{"compound": "HfZrIn", "space_group": "Ima2", "method": "PBE", "density of states N(E) averaged over approximately E_F ± 0.2 eV [states/eV per atom]": 0.889}
{"compound": "GeSiCSn", "space_group": "No. 8", "system": "(100) in-plane biaxial strain of -0.75%", "method": "LDA", "density of states N(E) averaged over approximately E_F ± 0.2 eV [states/eV per atom]": 0.254, "strain energy [meV per atom]": 0.931, "direction-averaged in-plane stress σ_ip (positive for tension) [GPa]": -1.120}